Computed values

According to r²SCAN, ZnInAsSe in R3m has an electronic permittivity by r2SCAN of 9.00.
At the GGA-PBEsol level, YZr3N4 in Pm-3m shows a resistivity at 300 K of a square wire 8 nm wide of 20.8 μΩ cm.